First-principles data

Q: What does r²SCAN on HSE06 geometries give for the Si–Ta complex (Si(Hf)–Ta(Hf)) in ordered Hf0.5Zr0.5O2 [Pc] (polar orthorhombic phase, Hf and Zr in alternate (001) planes, charge 0, spin 1/2, about C1 symmetry, nucleus: Zr with 7 O at 2.06 to 2.26 Å, 3.35 Å from the atom with the most spin) (remark: hardly checked against measurements for such a metal; this charge is never the stable one; the isotropic part lacks core polarization; in a test radical the isotropic part was over 25% off the all-electron value)?
A: The axial hyperfine parameter b of ⁹¹Zr (defined by A∥ = a + 2b) is -1.01 MHz.

Task: estimate the ωB97M-V//r²SCAN+rVV10 result for the ligand transfer Cl* + BBr3 → Br* + BClBr2, which hands Br to a top Mg atom (originally bonded to 5 Cl) on MgCl2(10-14) (1.56 nm² cell) (remark: r2SCAN+rVV10 missed its lab check on barriers; a lower path may exist; the saddle may be that of another motion).
Answer: E_a from the adsorbed state 1.37 eV, transition-state energy relative to the separated reactants 0.62 eV, energy barrier of the back reaction from an intermediate 1.30 eV and effective activation energy E_a,eff (largest uphill climb from any state to a later one, desorption included) 1.37 eV

Task: estimate the RPBE//rev-vdW-DF2 result for the reaction Ni(Cp)* + H* → Ni* + CpH* on Al-terminated Ni2Al3(10-11) (remark: the saddle is only one stage's, and another may be higher; DFT didn't follow the whole path).
Answer: barrier height from the separately adsorbed reactants 2.53 eV

Q: What does r²SCAN+rVV10//rev-vdW-DF2 give for the reaction 3 WO2Cl2(g) + 4 CO(g) → W(s) + 2 WOCl3(g) + 4 CO2(g) (remark: this method missed its lab check, putting depositions too far uphill)?
A: The electronic energy of reaction is -1.70 eV, the reaction free energy at 200 °C with each gas at 1 bar is -0.57 eV, the reaction free energy at 300 °C with each gas at 1 bar is -0.39 eV and the reaction free energy at 400 °C with each gas at 1 bar is -0.22 eV.

Task: estimate the PBEsol result for calcium-doped ZrO2 in the polar Pca2_1 phase, Ca on 6.25% of cation sites with compensating V_O on 3.12% of O sites (epitaxially strained to the (111) plane of the polar phase at 0% biaxial strain, in its own lowest-energy orientation, single Zr30Ca2O62 SQS) (remark: not checked against measurements; the best-oriented polar phase is strongly distorted).
Answer: smallest of the three pseudocubic lattice parameters 5.085 angstrom, intermediate pseudocubic lattice parameter 5.135 angstrom and maximum pseudocubic lattice parameter 5.202 angstrom

Q: What does HISS give for Fe incorporated on the Y sublattice (Fe(Y)) in cubic yttrium(III) oxide [Ia-3] (Y site in a shell of 6 O, mean radius 2.28 Å, charge states 0 and -1 with net moments of 5 μB and 4 μB respectively) (remark: the host also self-traps holes; such barriers missed their lab check, and real ones can be far lower)?
A: The classical hole-capture energy barrier from the crossing of the configuration-coordinate curves, initial charge -1 is 0.97 eV and the non-radiative hole-capture barrier by Marcus theory, starting from charge state -1 is 0.91 eV.

Task: estimate the ωB97M-V//ωB97X-D3(BJ) result for the reactant complex of the gas-phase abstraction Ti(CH3)Cl3 + H → Ti(CH2)Cl3 + H2 (doublet) (remark: not checked against measurements).
Answer: 298 K enthalpy referenced to the isolated reactants 1.1 kJ mol⁻¹

Task: estimate the r²SCAN result for an O atom (bonded to 3 In; 3.27 Å from the defect) (the higher in shift of 2 such) at interstitial H (charge -1; as a hydroxyl; nearest metals In at 2.7 Å, In at 2.8 Å, In at 2.9 Å, In at 3.2 Å and In at 3.7 Å) in In2O3 in the amorphous state (remark: not checked against measurements; a learned potential made the glass; metals trap two of the electrons, and in HSE06 such forms are almost never as stable as charge +1; without the cell's charged background, about 0.2 eV higher per unit of positive charge; with the core hole its sign may differ).
Answer: ΔE_B(O 1s, initial state) with respect to the pristine-film O average -0.15 eV and O 1s BE shift (initial state only, same atom, defective minus pristine) -0.31 eV

Task: estimate the r²SCAN result for a Ga atom (bonded to 4 O; 3.71 Å from the defect) at an O vacancy holding two H (charge +2; as one H on metal and a hydroxyl; the missing O was bonded to 2 Ga and 1 Zn; nearest metals Ga at 1.9 Å, Ga at 2.2 Å, Zn at 2.6 Å, Ga at 3.0 Å and Ga at 3.6 Å) in amorphous In-Ga-Zn oxide (In:Ga:Zn = 1:4:1) (remark: not checked against measurements; a learned potential made the glass; without the cell's charged background, about 0.2 eV higher per unit of positive charge; with the core hole its sign may differ).
Answer: ΔE_B(Ga 1s, initial state) with respect to the pristine-film Ga average 0.33 eV and Ga 1s BE shift (initial state only, same atom, defective minus pristine) 0.07 eV

Q: What does rev-vdW-DF2//r²SCAN+rVV10 give for the removal of one surface atom as TiF4(g) on initially adsorbate-free anatase TiO2(001) with 3.1 × 10¹⁴ O atoms/cm² replaced, 2 F for each O (1.28 nm² slab cell) (remark: not checked against measurements; an upper bound; the starting surface has a lower form)?
A: The minimum removal energy over the sites sampled, any ligands coming from the surface is 4.39 eV.

Q: What does r²SCAN give for an O atom (bonded to 3 In and 1 Zn at 2.12 to 2.24 Å) in In-Ga-Zn oxide (amorphous, 3:2:1 metal atomic ratio) (melt-quench model no. 4, without defects) (remark: such values missed their lab check; a learned potential made the glass)?
A: The NQCC C_Q for ¹⁷O is 3.29 MHz and the electric-field-gradient (EFG) asymmetry η is 0.72.

Task: estimate the HISS result for N_O in amorphous In-Zn oxide (In:Zn = 1:2) (E_F = E_CBM, chemical potentials from ½N2 and ½O2, O site with Zn–O bonds of 2.00 and 2.09 Å and In–O bonds of 2.08 and 2.09 Å before substitution) (remark: a learned potential made the glass; not checked against measurements, and a related check on crystals missed; one site in one model; may include the glass's own relaxation; a lower form of another sort isn't counted).
Answer: defect formation energy E^f[X^q] for q = -1 3.80 eV

Task: estimate the r²SCAN ΔSCF on r²SCAN+rVV10 geometries result for a Mo atom (in Cl4Mo; bonded to 4 Cl, and to 2 Ir of the surface) of the adsorbed product of the step MoCl5 → MoCl4* + Cl* on clean Ir(111) (0.98 nm⁻² coverage) (remark: its lab check passed, but had no case like this; its calibration, in a metal, may not carry over; the product may have lower forms; about the mean of a spin-split line; less sure for a transition metal in a compound).
Answer: Mo 3d5/2 core-level binding energy (CLBE, Fermi-level reference, aligned to one measured peak) 228.79 eV

Task: estimate the TASK result for Si_Ga near the interface of the Si3N4-capped polar faces of GaN (0.8 Å inside GaN from interface 1, Si3N4/GaN on the (0001) Ga face) (remark: one site in one model; one charge is only metastable; the same calculation in HSE06 missed its lab check).
Answer: energy of the +1/0 transition level relative to the valence-band edge of GaN 3.39 eV and energy of the 0/-1 transition level relative to the valence-band edge of GaN 3.45 eV

Task: estimate the rev-vdW-DF2 with HSE06 band edges result for Ca incorporated on the Ga sublattice (Ca(Ga)) in ordered Ga0.125Al0.875N [Cm] (ordered alloy, elemental reference states for all atomic chemical potentials) (remark: not converged with the cell's size; not checked against measurements).
Answer: ΔH_f (E_F = E_VBM + E_g/2) 1.17 eV and q minimizing the formation energy E_f(q) at E_F = E_g/2 above the VBM -1 e

Q: What does r²SCAN on r²SCAN+rVV10 geometries give for a C atom (bonded to H, 2 C and Mg; C-C 1.39 to 1.49 Å, C-Mg 2.28 Å) of intact adsorbed MgCp2 on fluorinated monoclinic HfO2(-111), with 18.3 F per nm² (coverage 0.76 per nm²) (remark: the surface is metastable, as it has a lower form; partly dissociated, with a bond stretched by over 18%; a bond of the surface opens)?
A: The Bader effective charge of carbon in the ground state is -0.23 e, the Bader charge on C in the core-hole state, including the charge of the hole is -1.30 e and the Bader electrons gained by the adsorbate upon core-hole creation (overestimates the charge transfer) is 0.16.

Q: What does PBEsol on HSE06 geometries give for a Si vacancy (charge -1; spin moment 1 μB; 1.4 Å into the 4H-SiC from the interface at the C face (000-1) of 4H-SiC; nearest its centre are C at 0.5 Å, C at 1.7 Å and C at 1.7 Å) in a stack of SiO2 on the polar faces of 4H-SiC (remark: atoms' shifts narrowly missed their lab check; one small model of the interface; atoms move off their sites)?
A: The initial-state contribution to the defect-induced C 1s binding-energy shift of an atom 0.5 Å from the defect's center is 0.42 eV, the change in C 1s binding energy on introducing the defect (initial-state model, 3-atom average at 1.7 Å from the defect centre) is 0.30 eV, the initial-state contribution to the defect-induced O 1s binding-energy shift of an atom 2.9 Å from the defect's center is -1.75 eV, the average initial-state Si 2p BE shift due to the defect for the 3 atoms in the lower-valued of 2 groups 2.9 Å from its center is -0.38 eV, the initial-state ΔBE(Si 2p) due to the defect (single atom, higher ΔBE of 2 site types 2.9 Å from defect center) is -0.05 eV and the average initial-state Si 2p BE shift due to the defect for the 2 atoms in the lower-valued of 2 groups 3.0 Å from its center is -0.45 eV.

Task: estimate the ωB97X-D3(BJ) result for the activated complex in the gas-phase protolytic reaction between SiHCl3 and CH3CH2OH that yields SiCl3OCH2CH3 and H2 (along the singlet reaction coordinate).
Answer: Si···H separation in the bond undergoing cleavage 1.69 angstrom, MBO(Si–H) for the breaking bond 0.57, H···O separation in the bond undergoing cleavage 1.15 angstrom, MBO(H–O) for the breaking bond 0.46, r(Si–O) for the bond being formed 1.77 angstrom and Mayer bond order between the bond-forming Si and O atoms 0.82

Task: estimate the HSE06-D3(BJ)//r²SCAN+rVV10 result for the ligand transfer F* + SiBr4 → Br* + SiFBr3, which hands Br to a top Al atom (originally bonded to 3 O and 3 F) on fluorinated alpha-Al2O3(0001), 15.3 F/nm² (1.37 nm² slab cell) (remark: r2SCAN+rVV10 missed its lab check on barriers; a higher saddle may lie on the way; a surface atom is also pulled from its site).
Answer: E_a from the adsorbed state 3.27 eV, transition-state energy relative to the separated reactants 2.71 eV, activation energy of the reverse reaction, measured from the adsorbed products 0.98 eV and effective activation energy E_a,eff (largest uphill climb from any state to a later one, desorption included) 3.27 eV

Task: estimate the HISS result for the C–Co complex (C(Si)–Co(i)) in elemental silicon-I (net spin moment: 2 μB for charge +1, 1 μB for charge 0) (remark: the pair isn't bound at some charges).
Answer: ΔQ (+1/0) 2.42 amu^½ Å and largest shift in atomic position between the relaxed +1 and 0 charge states 0.18 angstrom

Q: What does r²SCAN+rVV10 give for a 4-atom Al cluster on β-Si3N4(10-10) with 4.5 NH2 and 4.5 NH per nm² (lowest form found, unreacted with the surface) (remark: this method missed its lab check; may include a change of the surface itself; an atom lies within the surface)?
A: The energy cost of splitting off one atom as an isolated adatom is 1.65 eV.

Task: estimate the HISS result for interstitial H in amorphous SnO2 (156-atom sample no. 3) (remark: a learned potential made the glass; not checked against measurements).
Answer: position of the (+1/-1) defect level below the bottom of the conduction band (energetically most favourable site for each charge, hydride centres only at -1) -1.12 eV and defect level +1/-1 below E_C (positive = below the CBM), with each charge state at its minimum-energy site -0.81 eV

Task: estimate the HSE06 result for an N vacancy near the interface of SiO2 on Si3N4 (model 2) (6.3 Å from interface 2 in a-Si3N4, coordinated by 3 Si) (remark: one site in one model; the glass itself may hold the carrier; its rebonding leaves an atom further out short of a bond; this method missed its lab check).
Answer: ε(+3/+2) − E_VBM, a-Si3N4 0.69 eV, (+3/+2) charge transition level below the CBM of amorphous Si3N4 3.75 eV, ε(+3/+2) − E_VBM, a-SiO2 3.30 eV and (+3/+2) charge transition level below the CBM of amorphous SiO2 4.17 eV

Task: estimate the HSE06 ΔSCF result for an O atom (bonded to 1 Zn at 1.94 Å and 3 In at 2.13 to 2.21 Å; 3.2 Å from the defect's centre; 3.0 Å into the amorphous InGaZnO4 from the interface) at an O vacancy with added N (charge -1; 0.1 Å into the amorphous InGaZnO4 from the interface) in a stack of Al2O3 on InGaZnO4 (both amorphous) (remark: atoms' shifts narrowly missed their lab check; one small model of the interface; includes a wider rearrangement of the stack).
Answer: O 1s BE shift (reference: mean peak position inside the amorphous InGaZnO4, defect absent) -0.44 eV